Simulation summary

With RPBE, we obtain for oxygen diffusion in the Mo lattice (remark: the same calculation in r2SCAN missed its lab check; the path in the bulk is nearly flat, and its top is unsure) a migration barrier of the interstitial O of 0.10 eV.

Calculations on grain boundary diffusion of O in bcc Nb along the Σ5(210)[001] symmetric tilt boundary with DFT-PBEsol (remark: the same calculation in r2SCAN missed its lab check) yield a migration barrier of the interstitial O (along [001]) of 1.07 eV and a migration barrier of the interstitial O (along [1-20]) of 1.58 eV.